Simulation summary

With ωB97M-V//ωB97X-D3(BJ), we obtain for the gas-phase dissociative ionization e⁻ + GaMe(NMe2) → GaMe + NMe2⁺ + 2 e⁻ (remark: not checked against measurements; a ground state's spin is unsure; the ion is taken intact, though it has a lower isomer) a reaction threshold energy from thermochemistry at 0 K of 10.28 eV.
With ωB97M-V//ωB97X-D3(BJ), we obtain for the dissociative (e, 2e) ionization of an isolated SnH₂(CO) molecule into free CO and the loosely bound complex SnH₂⁺ (remark: not checked against measurements) a reaction threshold energy from thermochemistry at 0 K of 8.10 eV.